{"formula": "β-Ga2O3", "sg": "C2/m", "case": "vacancy of O next to a vacancy of O, charge +2, on the O site with 3 Ga at 1.84 to 1.94 Å, atom: Ga with 2 O at 1.86 Å and 1 Ga at 2.50 Å, 1.4 Å from the defect", "xc": "r²SCAN", "remark": "the vacancy's electrons may be shared out unevenly", "ground-state partial charge on gallium from Bader analysis [e]": 1.06, "change in Ga Bader charge relative to the perfect crystal [e]": -0.85}
{"formula": "cubic gallium arsenide", "case": "missing As atom, charge -1, atom: Ga with 3 As at 2.49 to 2.70 Å and 1 Ga at 2.78 Å, 2.1 Å from the defect", "xc": "r²SCAN", "remark": "the vacancy's electrons may be shared out unevenly", "ground-state partial charge on gallium from Bader analysis [e]": 0.46, "change in Ga Bader charge relative to the perfect crystal [e]": -0.21}
{"formula": "wurtzite gallium nitride", "sg": "P63mc", "case": "interstitial Pt atom, in the q = 0 charge state", "xc": "r²SCAN", "Ga Bader charge (one atom, 4.6 Å from the defect center) [e]": 1.61, "Ga Bader charge (one atom, 4.8 Å from the defect center) [e]": 1.60}
{"formula": "InGaZnO4 (amorphous, bare surface)", "case": "surface Ga atom (bonded to 4 O; 1.2 Å below the surface's top heavy atom; one of 4 alike)", "xc": "r2SCAN on r2SCAN+rVV10 geometries", "remark": "one small patch, and a learned potential made the glass", "Bader effective charge of gallium in the ground state [e]": 1.84, "Bader charge of Ga with the core hole (hole charge included) [e]": 2.22, "max–min spread in initial-state Ga 2p3/2 chemical shifts among like atoms [eV]": 0.24}